Computed values

Task: estimate the r2SCAN result for WMnNiAl [F-43m].
Answer: volume 12.6 Å³ per atom

Q: What does LDA give for iridium monoboride (IrB) [P4/nmm]?
A: The volume is 10.4 Å³ per atom.

Task: estimate the r2SCAN result for Cs4Zn4As3P [Imm2].
Answer: volume 30.1 Å³ per atom

Task: estimate the PET-MAD-S 1.6 (machine-learned potential) result for Ag8SF6 [R-3] (biaxial ε_∥ = +0.5%, (10-10) plane).
Answer: volume 16.1 Å³ per atom